With LAK on r2SCAN geometries, we obtain for a Zn atom (bonded to 4 O; 3.87 Å from the defect) at an O vacancy (charge 0; the missing O was bonded to 1 Ga and 3 Zn; nearest metals Zn at 1.5 Å, Zn at 1.6 Å, Zn at 1.9 Å, Ga at 1.9 Å and Zn at 3.7 Å) in amorphous Ga-Zn oxide (Ga:Zn = 1:1) (remark: such values missed their lab check; a learned potential made the glass) a ⁶⁷Zn quadrupole coupling C_Q (eQV_zz/h) of -12.7 MHz.
With r2SCAN with semicore states, we obtain for a Zn atom (bonded to 4 O at 1.88 to 2.01 Å) in amorphous indium gallium zinc oxide with an atomic ratio of In:Ga:Zn = 3:1:1 (undefected host, quenched structure no. 6) (remark: such values missed their lab check; a learned potential made the glass) a ⁶⁷Zn quadrupole coupling C_Q (eQV_zz/h) of 21.8 MHz.
With LAK on r2SCAN geometries, we obtain for a Zn atom (with a share of the trapped electrons; neighbours O at 1.92, 1.94 and 2.01 Å; nearest metal Zn at 2.47 Å; 4.43 Å from the defect) at interstitial H (charge -1; as a hydroxyl; nearest metals Ga at 2.2 Å, Ga at 2.5 Å, Zn at 2.6 Å, Zn at 2.6 Å and Zn at 2.9 Å) in amorphous gallium-zinc oxide (1:5 Ga:Zn) (remark: such values missed their lab check; a learned potential made the glass; it may ionize in a larger cell; metals trap two of the electrons, and in HSE06 such forms are almost never as stable as charge +1) a ⁶⁷Zn quadrupole coupling C_Q (eQV_zz/h) of -22.6 MHz and an asymmetry parameter of the nuclear quadrupole interaction of 0.80.
With LAK on r2SCAN geometries, we obtain for a Zn atom (bonded to 4 O at 1.85 to 2.35 Å) in amorphous indium gallium zinc oxide with an atomic ratio of In:Ga:Zn = 2:1:3 (undefected host, quenched structure no. 7) (remark: such values missed their lab check; a learned potential made the glass) a ⁶⁷Zn quadrupole coupling C_Q (eQV_zz/h) of 49.9 MHz.
With r2SCAN with semicore states, we obtain for a Zn atom (bonded to 4 O at 1.97 to 2.09 Å) in amorphous indium gallium zinc oxide with an atomic ratio of In:Ga:Zn = 1:3:6 (undefected host, quenched structure no. 8) (remark: such values missed their lab check; a learned potential made the glass) a ⁶⁷Zn quadrupole coupling C_Q (eQV_zz/h) of 19.4 MHz.
With LAK on r2SCAN geometries, we obtain for a Zn atom (bonded to 4 O; 3.48 Å from the defect) at an O vacancy with one H 3.7 Å away (charge -1; as H on metal; the missing O was bonded to 2 Ga and 1 Zn; the metals nearest to the vacant site are Zn at 1.4 Å, In at 1.9 Å, Zn at 2.3 Å, Ga at 3.0 Å and Zn at 3.3 Å) in amorphous In-Ga-Zn oxide (In:Ga:Zn = 1:1:2) (remark: such values missed their lab check; a learned potential made the glass; metals trap two of the electrons, and in HSE06 such forms are almost never as stable as charge +1) a ⁶⁷Zn quadrupole coupling C_Q (eQV_zz/h) of -15.8 MHz.
With HSE06 on r2SCAN geometries, we obtain for a Zn atom (bonded to 4 O; 2.32 Å from the defect) at two interstitial H from a split H2 (charge 0; as one H on metal and a hydroxyl; the metals nearest to either H are Zn at 1.7 Å, Zn at 1.7 Å, Zn at 2.3 Å, Zn at 2.4 Å and Zn at 2.6 Å) in amorphous In-Zn oxide (In:Zn = 1:5) (remark: such values missed their lab check; a learned potential made the glass) a ⁶⁷Zn quadrupole coupling C_Q (eQV_zz/h) of -16.3 MHz.
With LAK on r2SCAN geometries, we obtain for a Zn atom (bonded to 4 O at 1.85 to 2.00 Å) in amorphous gallium-zinc oxide (2:1 Ga:Zn) (undefected host, quenched structure no. 4) (remark: such values missed their lab check; a learned potential made the glass) a ⁶⁷Zn quadrupole coupling C_Q (eQV_zz/h) of -16.8 MHz.
Calculations on a Zn atom (bonded to 4 O and 1 H; to 5 O without the defect; 1.97 Å from the defect) at an O vacancy holding one H (charge +1; as H on metal; the missing O was bonded to 1 In and 3 Zn; nearest metals Zn at 1.7 Å, In at 1.9 Å, Zn at 2.2 Å, Zn at 2.7 Å and In at 3.3 Å) in amorphous indium-zinc oxide (1:2 In:Zn) with LAK on r2SCAN geometries (remark: such values missed their lab check; a learned potential made the glass; the sign means little, as η is near 1) yield a ⁶⁷Zn quadrupole coupling C_Q (eQV_zz/h) of 13.1 MHz.
Calculations on a Zn atom (bonded to 4 O; 3.25 Å from the defect) at interstitial H (charge +1; as a hydroxyl; nearest metals Zn at 2.4 Å, In at 2.5 Å, Zn at 2.5 Å, In at 2.6 Å and Zn at 2.7 Å) in amorphous indium gallium zinc oxide with an atomic ratio of In:Ga:Zn = 1:1:4 with LAK on r2SCAN geometries (remark: such values missed their lab check; a learned potential made the glass; includes a lasting rearrangement of the glass) yield a ⁶⁷Zn quadrupole coupling C_Q (eQV_zz/h) of 37.3 MHz.
With r2SCAN with semicore states, we obtain for a Zn atom (bonded to 4 O at 1.94 to 1.99 Å) in amorphous indium-zinc oxide (2:1 In:Zn) (undefected host, quenched structure no. 3) (remark: such values missed their lab check; a learned potential made the glass) a ⁶⁷Zn quadrupole coupling C_Q (eQV_zz/h) of -9.4 MHz.
Calculations on a Zn atom (bonded to 5 O; 2.48 Å from the defect) at interstitial H (charge +1; as a hydroxyl; nearest metals Zn at 2.5 Å, In at 2.7 Å, Zn at 2.7 Å, In at 2.8 Å and Ga at 3.1 Å) in amorphous indium gallium zinc oxide with an atomic ratio of In:Ga:Zn = 2:3:1 with r2SCAN (remark: such values missed their lab check; a learned potential made the glass; includes a lasting rearrangement of the glass) yield a ⁶⁷Zn quadrupole coupling C_Q (eQV_zz/h) of 12.0 MHz and an asymmetry parameter of the nuclear quadrupole interaction of 0.19.
Calculations on a Zn atom (bonded to 4 O; 3.31 Å from the defect) at an O vacancy holding one H (charge +1; as H on metal; the missing O was bonded to 1 In and 2 Zn; nearest metals Zn at 1.7 Å, Zn at 1.9 Å, In at 2.2 Å, Zn at 3.3 Å and Zn at 3.5 Å) in amorphous indium-zinc oxide (1:1 In:Zn) with LAK on r2SCAN geometries (remark: such values missed their lab check; a learned potential made the glass) yield a ⁶⁷Zn quadrupole coupling C_Q (eQV_zz/h) of 16.8 MHz.
Calculations on a Zn atom (bonded to 5 O; to 4 O without the defect; 3.66 Å from the defect) at an O vacancy with one H 3.7 Å away (charge +1; as H on metal; the missing O was bonded to 3 In and 1 Zn; the metals nearest to the vacant site are Zn at 1.6 Å, In at 2.1 Å, In at 2.6 Å, Zn at 3.0 Å and In at 3.0 Å) in amorphous indium gallium zinc oxide with an atomic ratio of In:Ga:Zn = 5:1:3 with r2SCAN (remark: such values missed their lab check; a learned potential made the glass) yield a ⁶⁷Zn quadrupole coupling C_Q (eQV_zz/h) of 34.9 MHz and an asymmetry parameter of the nuclear quadrupole interaction of 0.47.
Calculations on a Zn atom (bonded to 5 O at 1.94 to 2.48 Å) in amorphous indium gallium zinc oxide with an atomic ratio of In:Ga:Zn = 1:4:1 (undefected host, quenched structure no. 4) with LAK on r2SCAN geometries (remark: such values missed their lab check; a learned potential made the glass) yield a ⁶⁷Zn quadrupole coupling C_Q (eQV_zz/h) of 21.8 MHz.
With HSE06 on r2SCAN geometries, we obtain for a Zn atom (bonded to 4 O; 3.25 Å from the defect) at an O vacancy with one H 2.1 Å away (charge +1; as H on metal; the missing O was bonded to 3 Ga; the metals nearest to the vacant site are Ga at 1.9 Å, Ga at 2.2 Å, Ga at 2.4 Å, Zn at 2.6 Å and Zn at 2.7 Å) in amorphous Ga-Zn oxide (Ga:Zn = 1:2) (remark: such values missed their lab check; a learned potential made the glass) a ⁶⁷Zn quadrupole coupling C_Q (eQV_zz/h) of 18.8 MHz.